Computed values

We ran PBEsol on a neutral Fe-on-Al antisite defect (FeAl) in L21 Co$_{2}$FeAl (32 atoms per supercell, pure elements as reference) and found that its E$_{form}$ is 1.37 eV.

Measurements on BAsO4 (I-4) find a = 4.467, c = 6.79 Å (tetragonal). We ran PBEsol on cristobalite-type BAsO$_{4}$ and found that its cell parameter a is 4.523 Å and its lattice parameter c is 6.809 Å.

We ran PBE0@PBE on a sheet of In2Sb2S3Te3 in Cm (2 layers) (remark: doubtful) and found that its E$_{vac}$ − E$_{VBM}$ is 5.66 eV.

When Ga substituting for C (GaC) in C1 Ca1 N2 in R$\bar{3}$m (substituted fraction x = 1/8) is calculated with PBE, the substitution energy E$_{sub}$ is 4.28 eV.